Simulation summary

gas-phase reaction Mo(OH)4 → Mo(OH)3 + OH by a collision-limit estimate on CCSD(T)//PBE0-D3(BJ) (remark: not checked against measurements) -> log10 of an upper bound on the high-pressure rate constant in s⁻¹ (200 °C) -20.6, log10 of an upper bound on the high-pressure rate constant in s⁻¹ (300 °C) -14.0, log10 of an upper bound on the high-pressure rate constant in s⁻¹ (400 °C) -9.3
the gas-phase reaction GeF3 → GeF2 + F by a collision-limit estimate on CCSD(T)//PBE0-D3(BJ) (remark: not checked against measurements) -> log10 of an upper bound on the high-pressure rate constant in s⁻¹ (200 °C) -12.9, log10 of an upper bound on the high-pressure rate constant in s⁻¹ (300 °C) -7.7, log10 of an upper bound on the high-pressure rate constant in s⁻¹ (400 °C) -4.1
gas-phase reaction BPhCl2 → BCl2 + Ph by a collision-limit estimate on PBE0-D3(BJ) (remark: not checked against measurements) -> log10 of an upper bound on the high-pressure rate constant in s⁻¹ (200 °C) -33.8, log10 of an upper bound on the high-pressure rate constant in s⁻¹ (300 °C) -24.5, log10 of an upper bound on the high-pressure rate constant in s⁻¹ (400 °C) -17.9
the gas-phase reaction TaCl4(NSi2H6) → TaCl4 + NSi2H6, NSi2H6: disilylamido by a collision-limit estimate on r²SCAN-D4//PBE0-D3(BJ) (remark: not checked against measurements) -> log10 of an upper bound on the high-pressure rate constant in s⁻¹ (200 °C) -18.7, log10 of an upper bound on the high-pressure rate constant in s⁻¹ (300 °C) -12.0, log10 of an upper bound on the high-pressure rate constant in s⁻¹ (400 °C) -7.3
gas-phase reaction SnCl(NH2)3 → SnCl(NH2)2 + NH2 by a collision-limit estimate on ωB97M-V//PBE0-D3(BJ) (remark: not checked against measurements) -> log10 of an upper bound on the high-pressure rate constant in s⁻¹ (200 °C) -14.7, log10 of an upper bound on the high-pressure rate constant in s⁻¹ (300 °C) -8.9, log10 of an upper bound on the high-pressure rate constant in s⁻¹ (400 °C) -4.8
gas-phase reaction NbF5(OH2) → NbF5 + H2O by a collision-limit estimate on ωB97M(2)//PBE0-D3(BJ) (remark: not checked against measurements) -> log10 of an upper bound on the high-pressure rate constant in s⁻¹ (200 °C) 7.8, log10 of an upper bound on the high-pressure rate constant in s⁻¹ (300 °C) 9.3, log10 of an upper bound on the high-pressure rate constant in s⁻¹ (400 °C) 10.3
gas-phase reaction BMe2(OtBu) → BMe(OtBu) + Me by a collision-limit estimate on ωB97M-V//PBE0-D3(BJ) (remark: not checked against measurements) -> log10 of an upper bound on the high-pressure rate constant in s⁻¹ (200 °C) -28.1, log10 of an upper bound on the high-pressure rate constant in s⁻¹ (300 °C) -19.9, log10 of an upper bound on the high-pressure rate constant in s⁻¹ (400 °C) -14.2
gas-phase reaction VBr3 → VBr2 + Br by a collision-limit estimate on ωB97M-V//PBE0-D3(BJ) (remark: not checked against measurements; the program warned about an electronic state) -> log10 of an upper bound on the high-pressure rate constant in s⁻¹ (200 °C) -12.3, log10 of an upper bound on the high-pressure rate constant in s⁻¹ (300 °C) -7.4, log10 of an upper bound on the high-pressure rate constant in s⁻¹ (400 °C) -4.0
gas-phase reaction Pt(MeCp)Me3 → Pt(MeCp)Me2 + Me by a collision-limit estimate on CCSD(T)//PBE0-D3(BJ) (remark: not checked against measurements) -> log10 of an upper bound on the high-pressure rate constant in s⁻¹ (200 °C) -5.8, log10 of an upper bound on the high-pressure rate constant in s⁻¹ (300 °C) -1.5, log10 of an upper bound on the high-pressure rate constant in s⁻¹ (400 °C) 1.5
gas-phase reaction V(NHMe)4 → V(NHMe)3 + NHMe by a collision-limit estimate on r²SCAN-D4//PBE0-D3(BJ) (remark: not checked against measurements) -> log10 of an upper bound on the high-pressure rate constant in s⁻¹ (200 °C) -14.3, log10 of an upper bound on the high-pressure rate constant in s⁻¹ (300 °C) -8.3, log10 of an upper bound on the high-pressure rate constant in s⁻¹ (400 °C) -4.1
the gas-phase reaction SiF3(NEt2) → SiF3 + NEt2 by a collision-limit estimate on CCSD(T)//PBE0-D3(BJ) (remark: not checked against measurements) -> log10 of an upper bound on the high-pressure rate constant in s⁻¹ (200 °C) -29.6, log10 of an upper bound on the high-pressure rate constant in s⁻¹ (300 °C) -21.1, log10 of an upper bound on the high-pressure rate constant in s⁻¹ (400 °C) -15.1
gas-phase reaction [Ge(OtBu)2]2 → 2 Ge(OtBu)2 by a collision-limit estimate on ωB97M(2)//PBE0-D3(BJ) (remark: not checked against measurements) -> log10 of an upper bound on the high-pressure rate constant in s⁻¹ (200 °C) 9.9, log10 of an upper bound on the high-pressure rate constant in s⁻¹ (300 °C) 11.8, log10 of an upper bound on the high-pressure rate constant in s⁻¹ (400 °C) 13.1
the gas-phase reaction BMe2(SiMe3) → BMe2 + SiMe3 by a collision-limit estimate on CCSD(T)//PBE0-D3(BJ) (remark: not checked against measurements) -> log10 of an upper bound on the high-pressure rate constant in s⁻¹ (200 °C) -20.2, log10 of an upper bound on the high-pressure rate constant in s⁻¹ (300 °C) -13.4, log10 of an upper bound on the high-pressure rate constant in s⁻¹ (400 °C) -8.6
gas-phase reaction Ru(C6H6)(cod) → Ru(C6H6) + cod, cod: 1,5-cyclooctadiene by a collision-limit estimate on CCSD(T)//PBE0-D3(BJ) (remark: not checked against measurements) -> log10 of an upper bound on the high-pressure rate constant in s⁻¹ (200 °C) -21.7, log10 of an upper bound on the high-pressure rate constant in s⁻¹ (300 °C) -14.3, log10 of an upper bound on the high-pressure rate constant in s⁻¹ (400 °C) -9.1
gas-phase reaction SbHMe2 → SbMe2 + H by a collision-limit estimate on CCSD(T)//PBE0-D3(BJ) (remark: not checked against measurements) -> log10 of an upper bound on the high-pressure rate constant in s⁻¹ (200 °C) -14.3, log10 of an upper bound on the high-pressure rate constant in s⁻¹ (300 °C) -8.9, log10 of an upper bound on the high-pressure rate constant in s⁻¹ (400 °C) -5.2
gas-phase reaction AlMe2(CH2Ph) → AlMe2 + CH2Ph by a collision-limit estimate on r²SCAN-D4//PBE0-D3(BJ) (remark: not checked against measurements) -> log10 of an upper bound on the high-pressure rate constant in s⁻¹ (200 °C) -10.7, log10 of an upper bound on the high-pressure rate constant in s⁻¹ (300 °C) -5.5, log10 of an upper bound on the high-pressure rate constant in s⁻¹ (400 °C) -1.8